Calculated properties

Crystal	System	Method	Remark	Closest Cl···Hf contact, Cl of the molecule to Hf of the surface [Å]	Closest Mo···O contact, Mo of the molecule to O of the surface [Å]	Closest O···Hf contact, O of the molecule to Hf of the surface [Å]	z(Mo, precursor) − z(top heavy atom, undisturbed layer) [Å]	net molecular charge in the adsorbed state (Bader partitioning) [e]
bare a-HfO₂	MoO2Cl2 adsorbed on a full inhibitor layer of aniline (bound by aniline → C6H6N* + H*; 1.7 per nm²), less one molecule per cell,, surface cell area 1.19 nm²	r²SCAN+rVV10	one patch of a glass that a learned potential made; the reference layer relaxed to a lower form	3.06	2.06	1.96	-1.2	-0.78